DFT results

When GeSiO4 (space group P3) (P3 order with 62% unlike pairs) is calculated with DFT (PBEsol) (remark: doubtful: it includes the strain energy of another functional's geometry), the relative energy E_rel (reference: P321 ordering) is 4.292 meV atom⁻¹.